DFT results

DFT-PBEsol run on NaSnN in P63mc, (11-20) surface, 8.3 Å film finished: surface energy = 0.9 J m-2
PET-OMat-S (machine-learned potential) run on rhombohedral NiPd in R-3m, no. 166, (10-10)-oriented surface, t_film = 4.6 Å finished: surface energy = 1.7 J m-2
DFT-PBE run on monoclinic ZnPtZr₄ in C2/m, no. 12, (100)-oriented surface, t_film = 5.4 Å (remark: doubtful: it includes the strain energy of another functional's geometry) finished: surface energy = 2.2 J m-2
DFT (LDA) run on rock-salt ScN in Fm-3m, (110) surface, 11.1 Å film (remark: doubtful: it includes the strain energy of another functional's geometry) finished: surface energy = 3.2 J m-2
DFT-PBE run on tetragonal GaCu₂BS₄ in I-4, no. 82, (100)-oriented surface, t_film = 12.7 Å (remark: doubtful: it includes the strain energy of another functional's geometry) finished: surface energy = 1.0 J m-2
DFT-r2SCAN run on chalcopyrite CdGeAs₂, (110)-oriented surface, t_film = 6.3 Å finished: surface energy = 0.6 J m-2
PBE+D3(BJ) run on rhombohedral Si₂CGe in R3m, no. 160, (11-20)-oriented surface, t_film = 3.4 Å (remark: doubtful: it includes the strain energy of another functional's geometry) finished: surface energy = 0.6 J m-2
r2SCAN+SOC run on hexagonal AlSrGe in P-6m2, no. 187, (11-20)-oriented surface, t_film = 6.4 Å finished: surface energy = 0.9 J m-2
DFT-PBE run on monoclinic AlScO₃ in C2/m, no. 12, (100)-oriented surface, t_film = 12.5 Å finished: surface energy = 0.5 J m-2
DFT-PBEsol run on CdSnSb2 in P3m1, (11-20) surface, 4.6 Å film finished: surface energy = 0.3 J m-2
PET-OMat-S (machine-learned potential) run on tetragonal ZnRu₂Si in P4/mmm, no. 123, (110)-oriented surface, t_film = 6.2 Å finished: surface energy = 1.8 J m-2
DFT-PBEsol run on α-Ta, (111)-oriented surface, t_film = 4.7 Å finished: surface energy = 3.0 J m-2 [experiment: Ta (bcc, Im-3m): mean surface energy = 2.8 J/m²]
DFT-PBE run on rhombohedral In in R-3m, no. 166, (0001)-oriented surface, t_film = 9.8 Å finished: surface energy = 0.3 J m-2 [experiment: In (I4/mmm): mean surface energy = 0.63 J/m² (generally measured just below melting point)]
DFT-PBE run on cubic Ti in Fm-3m, no. 225, (001)-oriented surface, t_film = 18.3 Å (remark: doubtful: it includes the strain energy of another functional's geometry) finished: surface energy = 1.6 J m-2 [experiment: Ti (phase not stated): mean surface energy = 1.69 J/m² (at melting point)]
DFT-PBEsol run on γ-Ni, (111)-oriented surface, t_film = 12.0 Å finished: surface energy = 2.3 J m-2 [experiment: Ni (Fm-3m): mean surface energy = 1.81 J/m² (at the melting point)]
DFT-PBEsol run on 4H-Ag, (0001)-oriented surface, t_film = 4.7 Å finished: surface energy = 1.0 J m-2 [experiment: Ag (Fm-3m): mean surface energy = 1.1 J/m²]